formula & space group & theory & atomic volume [Å³ per atom] \\
\hline
Ga5In2N5Sb2 & R3m, rhombohedral & GGA-PBEsol & 16.2 \\